LaAlTa2O8 in P2/m
functional: HSE
calculated band gap: 3.95 eV

ZrTa2Ge2Si4 in C222
functional: GGA-PBEsol
volume: 15.3 Å³/atom